Task: estimate the OFR2 result for delafossite AgInO₂ in R-3m (remark: doubtful).
Answer: directionally averaged hole effective mass (harmonic mean) 1.242 m0

Q: What does DFT (LDA) give for Cu2ZnGa2Se3S2 in Cm?
A: The directionally averaged hole effective mass (harmonic mean) is 0.202 m0 and the mixing enthalpy with respect to Cm Cu₂ZnGa₂S₅ and Cm Cu₂ZnGa₂Se₅ is -1.511 meV/atom.

Q: What does optB88-vdW give for BaSeAsPO₈ in Cm (remark: doubtful)?
A: The directionally averaged hole effective mass (harmonic mean) is 2.140 m0.

Q: What does DFT (r2SCAN) give for SrAl2As2 in P63/mmc?
A: The directionally averaged hole effective mass (harmonic mean) is 0.187 m0.

Task: estimate the DFT (r2SCAN) result for Cd₃Hg₂Se₂Te₃ in Cm (remark: doubtful: the gap is so narrow that the bands may be inverted).
Answer: directionally averaged hole effective mass (harmonic mean) 0.159 m0

Q: What does DFT (r2SCAN) give for BeCdSn₂As₄ in I-42m (remark: doubtful: the gap is so narrow that the bands may be inverted)?
A: The directionally averaged hole effective mass (harmonic mean) is 0.078 m0.

Q: What does r2SCAN+rVV10 give for Ge₂Bi₂Se₅ in Cm?
A: The directionally averaged hole effective mass (harmonic mean) is 0.378 m0.

Task: estimate the DFT (r2SCAN) result for InAlTe₃ in P2₁/c.
Answer: directionally averaged hole effective mass (harmonic mean) 0.687 m0